Bi2O2Se (space group I4/mmm), cleavage on the (001) plane, anti-ThCr2Si2-type structure, cut between atomic planes 1.81 Å apart, with Se outermost on one side and Bi on the other
functional: DFT (r2SCAN)
number of broken bonds per unit area: 26.4 per nm²
P-wave modulus perpendicular to the plane: 127 GPa

HfO2 (space group P21/c), cleavage on the (101) plane, baddeleyite structure, axes a < b < c, β = 100°, cut between atomic planes 1.10 Å apart, with O outermost on both sides
functional: DFT (r2SCAN)
number of broken bonds per unit area: 24.3 per nm²
P-wave modulus perpendicular to the plane: 361 GPa